PET-OMat-S+D3(BJ) (machine-learned potential) gives Mg₄Zn₄Te₃Se₅ (P1) an energy of formation of -0.79 eV/atom. rev-vdW-DF2 gives Li2TiN2 (P-3m1) (remark: doubtful: it includes the strain energy of another functional's geometry) an energy of formation of -1.23 eV/atom. optPBE-vdW gives Sr₄In₂Au₆SnGe₇ (I4̄2m) an energy of formation of -0.47 eV/atom. PET-OMAD-S+D3(BJ) (machine-learned potential) predicts that InSnTe (R3̄m) has an energy of formation of -0.12 eV/atom.